crystal; symmetry; expt.; theory; result
As1 B1 Ba3 O3(10-12) surface; P6₃/mmc, hexagonal; -; r²SCAN+rVV10; ionization energy 1.97 eV
La1 O1 Pb1 Se2; P4/nmm, tetragonal; -; r²SCAN+rVV10; "crystal density 6.94 g/cc; crystal binding energy relative to isolated atoms 4.99 eV/atom; density of states at the Fermi energy 0.322 per eV per atom"
TiN: the TiN(001) surface with 1 Cl, 1 O and 1 H added, and 1 Ti removed, structure 558652; -; -; PBEsol; energy relative to the starting structure 0.80 eV
Au2 Th1(11-22) surface; P6/mmm, hexagonal; -; r2SCAN; work function Φ 3.45 eV
NaCl-type ThS; -; formation enthalpy -2.05 eV/atom (single crystal, 298 K); PBE; heat of formation -1.86 eV/atom
TiN-gated stack of 2.1-nm-thick HfO₂ on 0.5-nm-thick SiO₂ containing 1 oxygen-plane N, 4 contact-plane Hf and 2 second-plane vacancies; -; -; Tsu-Esaki tunnelling with the PBEsol/HSE06 barrier and PBEsol band mass; log₁₀(J_gate) -1.87 A/cm²
Ga1 Ni3 Te2; P6₃/mmc, hexagonal; -; r2SCAN; heat of formation -0.31 eV/atom
chalcostibite CuSbS₂(010) surface; -; -; PBE; surface energy σ 0.21 J m⁻²